First-principles data

H2O + Si(OH)3(OBF2) → BF2(OH) + Si(OH)4 (in water), 1 M undissociated species in pure water, implicit solvent only by ωB97M-V/C-PCM//B3LYP-D4 (remark: checked against only a few measurements) → Gibbs free energy of reaction at 25 °C -13.6 kJ mol⁻¹
the aqueous reaction HCl + Zr(OH)3(NHZr(OH)3) → Zr(OH)3(NH2) + ZrCl(OH)3, undissociated molecules at 1 mol/L in pure water, no explicit solvent by ωB97M-V/SMD//B3LYP-D4 (remark: checked against only a few measurements) → Gibbs free energy of reaction at 25 °C -116.0 kJ mol⁻¹, reaction electronic energy -109.5 kJ mol⁻¹
the aqueous reaction H14F2Si10 (SMILES F[Si]1(F)[SiH]2[SiH2][SiH]3[SiH2][SiH]([SiH2]2)[SiH2][SiH]1[SiH2]3) + H2O → H16F2OSi10 (SMILES O[Si](F)(F)[SiH]1[SiH2][SiH]2[SiH2][SiH2][SiH2][SiH]([SiH2]2)[SiH2]1), undissociated molecules at 1 mol/L in pure water, no explicit solvent by ωB97M-V/SMD//B3LYP-D4 (remark: checked against only a few measurements) → Gibbs free energy of reaction at 25 °C -83.0 kJ mol⁻¹, reaction electronic energy -106.7 kJ mol⁻¹
process H2O2 + Nb(O)(OH)2(NHNb(O)(OH)2) → Nb(O)(OH)2(NH2) + Nb(O)(OH)2(OOH) in the aqueous phase, 1 M undissociated species in pure water, implicit solvent only by PBE0-D3(BJ)/SMD//B3LYP-D4 (remark: checked against only a few measurements) → Gibbs free energy of reaction at 25 °C -46.6 kJ mol⁻¹